Computed values

amorphous InGaZnO4, O atom (bonded to 2 In and 2 Zn; to 2 In and 1 Zn without the defect; 2.60 Å from the defect) at an O vacancy holding two H (charge 0; as one H on metal and a hydroxyl; the missing O was bonded to 3 In; nearest metals In at 2.0 Å, In at 2.2 Å, In at 2.3 Å, Zn at 3.0 Å and In at 3.2 Å) by HSE06 on r²SCAN geometries (remark: such values missed their lab check; a learned potential made the glass; includes a lasting rearrangement of the glass) -> ¹⁷O NMR quadrupolar coupling parameter C_Q 2.86 MHz
amorphous In-Ga oxide (In:Ga = 1:1), O atom (bonded to 1 In and 2 Ga at 1.85 to 2.11 Å), defect-free, quenched sample 7 by HSE06 on r²SCAN geometries (remark: such values missed their lab check; a learned potential made the glass) -> ¹⁷O NMR quadrupolar coupling parameter C_Q 6.39 MHz
non-crystalline In-Zn oxide of metal composition In:Zn = 1:2, O atom (of a hydroxyl; neighbours Zn at 2.07 Å (which has 5 O), Zn at 2.13 Å (4 O), In at 2.36 Å (6 O); H at 0.968 Å; 0.97 Å from the defect) at interstitial H (charge +1; as a hydroxyl; nearest metals Zn at 2.5 Å, Zn at 2.5 Å, Zn at 2.7 Å, Zn at 2.7 Å and In at 2.8 Å) by HSE06 on r²SCAN geometries (remark: such values missed their lab check; a learned potential made the glass) -> ¹⁷O NMR quadrupolar coupling parameter C_Q -5.96 MHz, asymmetry parameter η of the electric field gradient tensor 0.44
amorphous Ga-Zn oxide (Ga:Zn = 1:1), O atom (bonded to 1 Ga and 2 Zn; to 1 Ga and 3 Zn without the defect; 3.74 Å from the defect) at interstitial H (charge -1; as a hydroxyl; nearest metals Zn at 2.4 Å, Ga at 2.5 Å, Ga at 2.6 Å, Zn at 2.7 Å and Ga at 3.0 Å) by r2SCAN (remark: such values missed their lab check; a learned potential made the glass; metals trap two of the electrons; includes a lasting rearrangement of the glass) -> ¹⁷O NMR quadrupolar coupling parameter C_Q 4.58 MHz, asymmetry parameter η of the electric field gradient tensor 0.41
amorphous InGaZnO_x (In/Ga/Zn molar ratio 1/4/1), O atom (bonded to 1 In and 2 Ga; 2.70 Å from the defect) at an O vacancy (charge 0; the missing O was bonded to 1 In, 1 Ga and 1 Zn; nearest metals In at 2.3 Å, Zn at 2.3 Å, Ga at 2.6 Å, Ga at 2.6 Å and Zn at 3.2 Å) by r2SCAN (remark: such values missed their lab check; a learned potential made the glass; it may ionize in a larger cell; includes a lasting rearrangement of the glass) -> ¹⁷O NMR quadrupolar coupling parameter C_Q 4.83 MHz, asymmetry parameter η of the electric field gradient tensor 0.65
amorphous InGaZnO_x (In/Ga/Zn molar ratio 1/1/2), O atom (bonded to 1 Ga and 2 Zn; 3.01 Å from the defect) at an O vacancy holding one H (charge -1; as H on metal; the missing O was bonded to 1 In, 1 Ga and 1 Zn; nearest metals Ga at 1.7 Å, In at 2.2 Å, Zn at 2.4 Å, Zn at 3.1 Å and Zn at 3.2 Å) by LAK on r²SCAN geometries (remark: such values missed their lab check; a learned potential made the glass; it may ionize in a larger cell; metals trap two of the electrons, and in HSE06 such forms are almost never as stable as charge +1) -> ¹⁷O NMR quadrupolar coupling parameter C_Q 4.50 MHz
non-crystalline In-Ga oxide of metal composition In:Ga = 1:2, O atom (bonded to 3 In and 1 Ga at 1.87 to 2.47 Å), quenched sample no. 5, free of defects by r2SCAN (remark: such values missed their lab check; a learned potential made the glass) -> ¹⁷O NMR quadrupolar coupling parameter C_Q 2.39 MHz, asymmetry parameter η of the electric field gradient tensor 0.40
non-crystalline In-Ga oxide of metal composition In:Ga = 3:1, O atom (bonded to 2 In and 2 Ga at 1.88 to 2.38 Å), quenched sample no. 5, free of defects by HSE06 on r²SCAN geometries (remark: such values missed their lab check; a learned potential made the glass) -> ¹⁷O NMR quadrupolar coupling parameter C_Q 2.96 MHz